* AlCu$_4$Ca$_2$Ge$_3$ in C222, Mn replacing Cu (site 3 of 3), 1-in-12 replacement: r²SCAN density of states within about 0.4 eV of the Fermi level 0.382 states/eV per atom, spin polarisation near the Fermi level -1.53 %, largest spin moment on one atom 3.640 μB
* CuAgZr in P-6m2, neutral interstitial C, calculated in a cell of 36 atoms: r2SCAN+SOC density of states within about 0.4 eV of the Fermi level 0.572 states/eV per atom
* GaPt$_2$Ti in Pmmn, Al replacing Ga, 1-in-8 replacement: HSE06 density of states within about 0.4 eV of the Fermi level 0.392 states/eV per atom
* Al$_3$AgCo in P3m1, Si replacing Al (9-fold site), 1-in-27 replacement: r²SCAN density of states within about 0.4 eV of the Fermi level 0.273 states/eV per atom
* Zr3AlN2 in P63/mmc: optPBE-vdW density of states within about 0.4 eV of the Fermi level 0.452 states/eV per atom
* WZr$_3$HfC$_5$ in R3m, Ta replacing Hf, 1-in-4 replacement: HISS (remark: doubtful: the cells may differ in a second way, such as a distortion that only some of them made, so their differences needn't come from the stated change) density of states within about 0.4 eV of the Fermi level 0.123 states/eV per atom
* InAuMg$_2$ in P4/mmm, Ge replacing In, 1-in-8 replacement: LDA density of states within about 0.4 eV of the Fermi level 0.323 states/eV per atom
* Y8Ge5Te in I-4, Ni substituting for Ge (site 1 of 2), 1 in 10: SCAN density of states within about 0.4 eV of the Fermi level 0.570 states/eV per atom
* Bi$_2$GaZr$_3$Hf$_3$ in P-62m: r²SCAN density of states within about 0.4 eV of the Fermi level 0.390 states/eV per atom
* Sn$_3$Mg$_4$ in Immm: r²SCAN density of states within about 0.4 eV of the Fermi level 0.373 states/eV per atom
* PtCoY$_2$C in P4/mmm: MS0 density of states within about 0.4 eV of the Fermi level 0.476 states/eV per atom
* AgPd$_2$Ca$_3$ in P4/mmm: r²SCAN density of states within about 0.4 eV of the Fermi level 0.382 states/eV per atom
* IrTi$_6$Ge$_2$ in P-62m, neutral interstitial O, calculated in a cell of 27 atoms: TASK density of states within about 0.4 eV of the Fermi level 0.782 states/eV per atom
* Al$_9$MoNb$_2$ in C2/m, Ga replacing Al (site 5 of 5), 1-in-27 replacement: r²SCAN (remark: doubtful: the cells may differ in a second way, such as a distortion that only some of them made, so their differences needn't come from the stated change) density of states within about 0.4 eV of the Fermi level 0.225 states/eV per atom, net spin moment of the cell 0.000 μB, largest spin moment on one atom 0.000 μB
* Y$_5$Ge$_3$ in P6$_3$/mcm, Co replacing Ge, 8.33% Co doping: r²SCAN density of states within about 0.4 eV of the Fermi level 0.595 states/eV per atom
* W$_3$NbS$_2$Se$_6$ in Imm2, neutral antisite Se on the W sublattice (next to 4 S and 2 Se), calculated in a cell of 24 atoms: rev-vdW-DF2 density of states within about 0.4 eV of the Fermi level 0.243 states/eV per atom